DFT results

At the HSE06 hybrid DFT level, the (100) surface of SrCu2SiS4 (I-42m) (15.3 Å film) shows a surface formation energy of 0.37 J/m^2.

At the SevenNet-0 (machine-learned potential) level, Sc2MoSi2(100) surface (P4/mbm) (6.7 Å thick film) shows a surface formation energy of 1.93 J/m^2.

According to HISS, TiNb5Mo6(001) surface (Immm) (20.3 Å thick film) (remark: doubtful: it includes the strain energy of another functional's geometry) has a surface formation energy of 2.94 J/m^2.

At the MACE-MPA-0 (machine-learned potential) level, MoRu2(0001) surface (P63/mmc) (13.0 Å thick film) shows a surface formation energy of 2.09 J/m^2.

At the DFT (PBEsol) level, In2Ga2AlN5(100) surface (C2) (3.7 Å thick film) shows a surface formation energy of 2.29 J/m^2.

According to r2SCAN meta-GGA, thortveitite-type Mn2As2O7(110) surface (5.2 Å thick film) (remark: not the ground state) has a surface formation energy of 0.61 J/m^2.

According to r2SCAN+SOC, the (100) surface of LaPt2Ge (Pnma) (7.6 Å film) (remark: doubtful: it includes the strain energy of another functional's geometry) has a surface formation energy of 1.37 J/m^2.

At the PET-OMat-S (machine-learned potential) level, Sc3PtGa5(10-10) surface (P-62m) (17.2 Å thick film) shows a surface formation energy of 1.28 J/m^2.